Computed values

compound	space group	system	method	remark	result
K2ZrF6	P-62m	constrained to the K2UF6 lattice	PBEsol	-	⟨d_NN⟩ 2.269 Å; average Zr-site bond length (9 nearest neighbors) 2.227 Å
SnFeH	Pmma	-	rVV10	-	DOS within ~0.2 eV of E_F 0.330 states/eV per atom; spin polarization near E_F 4.64 %; largest on-site spin moment 1.022 μB; magnetocrystalline anisotropy energy (positive for an easy axis) 0.020 meV/atom; magnetocrystalline anisotropy energy per unit volume (positive values favor an easy axis) 0.259 MJ/m³; μ_orb of the most magnetic element 0.033 μB
Pb4MgSe3Te2	R-3m	-	PET-OMat-S (machine-learned potential)	-	formation enthalpy -0.59 eV/atom
Ti3VC3N	R3m	-	HSE06	doubtful: it includes the strain energy of another functional's geometry	formation enthalpy -1.15 eV/atom